PET-OMat-S (machine-learned potential) run on MgGaAlSeS₂Te (No. 1) finished: modulus of rigidity (Hill average) = 19.52 GPa, isotropic Young's modulus in the Voigt–Reuss–Hill (VRH) scheme = 49.30 GPa, Γ-point frequency of the computational cell's topmost phonon branch = 413.7 1/cm, formation energy referenced to the P1 phases of MgGaAlSe₃Te and MgGaAlS₃Te = 1.541 meV atom⁻¹, Voigt-Reuss-Hill Poisson ratio ν_VRH = 0.263, polycrystalline longitudinal sound velocity = 4.133 km/s
r²SCAN+rVV10 run on FePd₆Al (No. 123) finished: D(E) averaged from about 0.4 eV below to about 0.4 eV above EF = 0.687 states/eV per atom, DOS spin polarization near EF = -16.90 %, largest single-site spin moment (m_max) = 3.583 Bohr magnetons
HISS run on Sc₄TiN₄ (No. 87), (100) facet, film thickness 7.0 Å finished: calculated energy gap = 0.00 eV
DFT (PBEsol) run on MgMnBi₂S₄Cl₂ (No. 12), (010) facet, film thickness 3.8 Å (remark: not the ground state) finished: largest single-site spin moment (m_max) = 4.194 Bohr magnetons
HSE12 run on CuC₄N₂H₄Cl₂, neutral C_N in a sheet, supercell size: 26 atoms finished: electron affinity (EA) = 4.38 eV
PET-MAD-S 1.6 (machine-learned potential) run on ZrTaSi (No. 129), (100) facet, film thickness 3.8 Å finished: E_surf = 2.43 J/m^2
r²SCAN+SOC run on YRh₃B₂ (No. 191), Cl_B, 1 of 12 replaced finished: ΔE_sub = 1.72 eV
PET-OMat-S (machine-learned potential) run on HfZrSn (P31m), Ti substituting for Hf, 1 in 9 finished: ΔE_sub = -0.08 eV
hybrid DFT (HSE06) run on Pd3Ni3Ge2Si (P-62m), (10-10) surface, 21.5 Å film (remark: doubtful: it includes the strain energy of another functional's geometry) finished: E_surf = 1.61 J/m^2
DFT-LDA run on Ti₅O₂ (No. 15), (001) facet, film thickness 5.4 Å finished: work function = 3.14 eV
MACE-MPA-0 (machine-learned potential) run on stannite Cu₂HgSnTe₄, Se_Te, 1 of 16 replaced finished: ΔE_sub = -0.16 eV
HSE03+SOC run on Pt₂Sn₃ (No. 194), Rh_Pt, 25% Rh-doped finished: D(E) averaged from about 0.4 eV below to about 0.4 eV above EF = 0.275 states/eV per atom
DFT (r2SCAN) run on Cs2GaH4Cl (P4/mmm) finished: volume per atom = 27.1 Å³ per atom
MACE-MPA-0 (machine-learned potential) run on NaBeP (No. 187), (112̄0) facet, film thickness 3.7 Å finished: E_surf = 0.92 J/m^2
DFT (PBEsol) run on BeCdHgTe₃ (No. 8) finished: transverse sound velocity vt of the polycrystalline aggregate = 1.717 km/s, Debye temperature derived from elastic moduli = 185.0 K
optPBE-vdW run on SnGeTe₂ (No. 8), (010) facet, film thickness 10.7 Å finished: calculated minimum direct band gap = 0.577 eV